Calculated properties

## Zn on Ni's site in amorphous Ni50Zr50, mean over sites
DFT-r2SCAN results
remark: this method missed its lab check; a learned potential made the glass; only 1 site gave a value; sites were chosen for an easy hop of the host's atom
vacancy-mechanism activation energy referenced to Ni self-diffusion, ΔEm − Eb with Eb positive for attraction: -0.05 eV